Calculated properties

compound; case; method; remark; Et − Ev (+2/+1), a-InGaZnO₄ [eV]
N on O's site with added F near the interface of amorphous SiO2 on amorphous InGaZnO4 (model 2); 3.5 Å into the amorphous InGaZnO4 from interface 1; HISS; "one site in one model; a metastable level in HSE06; includes a wider rearrangement of the stack; an unsure charge correction; the same calculation in HSE06 missed its lab check"; 2.31